First-principles data

AuCuSn2Sr (space group No. 1); SevenNet-0 (machine-learned potential); energy of mixing ΔE_mix (reference states: SrCu2Sn2 and SrAu2Sn2, both in space group C2/m) 9.518 meV/atom